Calculated properties

two-atom system of uncharged Cr and Ge in free space, lowest electronic state found, relative to the separate atoms by scalar-relativistic LDA (remark: not checked against measurements) → interaction energy (0.25 Å apart) 8190.1 eV, interaction energy (0.3 Å apart) 5313.9 eV, interaction energy (0.35 Å apart) 3651.1 eV, interaction energy (0.4 Å apart) 2545.6 eV, interaction energy (0.45 Å apart) 1757.2 eV, interaction energy (0.5 Å apart) 1243.5 eV
PtSi (platinum monosilicide) (Pnma, no. 62), Cu on the Pt site by PBEsol (remark: not checked against measurements; the crystal distorts easily, so it may depend on the cell) → formation energy relative to that of Cu's most stable site (extreme Pt-rich limit, where a native defect costs no energy) 1.29 eV, formation energy relative to that of Cu's most stable site (extreme Si-rich limit, where a native defect costs no energy) 0.00 eV, formation energy relative to that of Cu's most stable site (chemical potentials midway between their two extremes) 0.33 eV
zinc-blende aluminium arsenide, interstitial Mg atom by HSE06 → distance from the Mg atom to its nearest neighbour, As (charge +2) 2.52 Å
α-quartz silicon(IV) oxide (P3221, no. 154), pair made of C on the O site and Mg on the Si site, charge 0, spin 1, about C1 symmetry, nucleus: O with 1 C at 1.35 Å, 1 Si at 1.69 Å and 1 Mg at 2.13 Å, 1.35 Å from the atom with the most spin by HSE06 (remark: the ground state is unsure) → isotropic ¹⁷O hyperfine coupling a -8.00 MHz, axial ¹⁷O hyperfine coupling b (A∥ = a + 2b) 8.16 MHz, quadrupole coupling eQVzz/h of ¹⁷O -8.63 MHz, field-gradient asymmetry η 0.44, net spin on the atom (in its Voronoi cell) 0.176 electrons, net s spin on the atom (in its PAW sphere) 0.002 electrons
W(CO)6 on TiN(111) with the next N layer replaced by a full layer of O, coverage 1.08 per nm², intact by rev-vdW-DF2 (remark: not checked against measurements; an idealized termination) → adsorption energy (negative if bound) -0.35 eV
bare W(110), reaction C4H7O* + H2O → butanal + OH* at a full inhibitor layer of butanal (bound by butanal → C4H7O* + ½ H2; 4.0 per nm²), 1.48 nm² cell by RPBE//r²SCAN+rVV10 (remark: r2SCAN+rVV10 missed its lab check on layers' densities and losses) → reaction energy (from the separated reactants to the adsorbed products) 0.46 eV
the reaction Rh(CH3)(CO)2* + H* → Rh(CO)2* + CH4* on Al/Rh-terminated RhAl(110) by optB88-vdW//rev-vdW-DF2 (remark: the same calculation in rev-vdW-DF2 missed its lab check) → activation barrier from the separately adsorbed reactants 0.81 eV
Pd3Bi2Se2 (C2/m, no. 12), r2SCAN structure, axes c < b < a by HSE06 + Boltzmann transport with a constant mean free path (remark: not checked against measurements) → transverse orbital magnetoresistance Δρ/ρ (averaged over three axes, with field times mean free path at 100 T nm) 1.5 %, transverse orbital magnetoresistance Δρ/ρ (averaged over three axes, with field times mean free path at 1000 T nm) 45 %, longitudinal orbital magnetoresistance Δρ/ρ (averaged over three axes, with field times mean free path at 100 T nm) 0.81 %, longitudinal orbital magnetoresistance Δρ/ρ (averaged over three axes, with field times mean free path at 1000 T nm) 18 %